Task: estimate the PBEsol result for the (100) surface of Sr2Cu2Zn (Immm) (6.3 Å film).
Answer: work function 2.8 eV

Q: What does HSE06 give for a thin (10-10)-oriented layer of Hf2Si (about 12 Å thick, with Ti for the outermost Hf) (remark: doubtful)?
A: The work function is 3.8 eV.

Task: estimate the HSE06 result for a thin (001)-oriented layer of NiCu (about 12 Å thick, with Ru for the outermost Cu) (remark: doubtful).
Answer: work function 4.8 eV

Q: What does HSE06 give for LaRuPdSi2(100) (I-4m2) (6.2 Å film)?
A: The work function is 3.8 eV.

Task: estimate the r2SCAN result for a thin (010)-oriented layer of Sr5Si4 (about 7 Å thick, with La for the outermost Sr).
Answer: work function 3.3 eV

Task: estimate the HSEsol result for a sheet of Hf2TaS5Te (Cm) (2 layers) (remark: doubtful).
Answer: work function 4.9 eV

Q: What does HSE06 give for LaBiTe(100) (Pnma) (16.0 Å film)?
A: The work function is 4.4 eV.

Task: estimate the PBEsol result for Ni5Cu4(001) (I4/mmm) (3.5 Å film).
Answer: work function 5.0 eV

Task: estimate the PBEsol result for the (11-20) surface of Cs2NaMnH6 (P-3m1) (9.3 Å film).
Answer: work function 1.9 eV

Q: What does r2SCAN give for Ni5SnAs2(001) (Immm) (11.1 Å film)?
A: The work function is 5.0 eV.

Q: What does HSEsol give for SrYAu2Zn2(11-20) (P-3m1) (4.5 Å film)?
A: The work function is 3.6 eV.

Task: estimate the r2SCAN+SOC result for Nb2Si(100) (I4/mcm) (12.3 Å film).
Answer: work function 3.6 eV

Q: What does r2SCAN give for YScTe(100) (P4/nmm) (8.4 Å film)?
A: The work function is 3.4 eV.

Q: What does PBEsol give for BaAs3(010) (P21/c) (15.7 Å film)?
A: The work function is 3.9 eV.

Task: estimate the LDA result for Ag2O3(110) (Fdd2) (8.1 Å film).
Answer: work function 6.0 eV

Task: estimate the rMS-RPBEl result for Au2GaSb(110) (I-42d) (6.4 Å film) (remark: doubtful: the cell's symmetry or starting geometry may have kept it from a lower structure).
Answer: work function 4.5 eV